Computed values

Cu-Zn-Al-Ga compound Cu2ZnAlGa in #42 | r2SCAN | mean distance from Ga to its 10 nearest neighbours: 2.672 Å